At the r2SCAN+U+rVV10 level, FeSb2F8 [P-1] shows an energy separation to the next valence band of the same spin of 1.47 eV.

At the r2SCAN meta-GGA level, orthorhombic SrMnTa2N4 [Cmcm] (remark: metallic, and in good metals electrons carry most of the heat) shows a Pugh's ratio B/G of 1.68, a longitudinal sound velocity of 6.13 km s⁻¹, a shear wave velocity of 3.53 km s⁻¹, an average acoustic velocity of 3.92 km s⁻¹, a Debye temperature θD of 511 K and a minimum lattice contribution to the thermal conductivity of 1.4 W/mK.

At the r2SCAN meta-GGA level, SrPd2Sn [R-3m] shows a modulus of the palladium nuclear quadrupole coupling e²Qq/h of 149 MHz, a maximum palladium nuclear quadrupole resonance (NQR) frequency of 44.7 MHz, an electric field gradient (EFG) Vzz at tin nuclei of 18.2 ×10²¹ V/m² and a (Vxx − Vyy)/Vzz at the Sn site of 0.00.

According to r2SCAN+rVV10, cubic Ba3BiO [Pm-3m] has an enthalpy of formation of -1.8 eV/atom.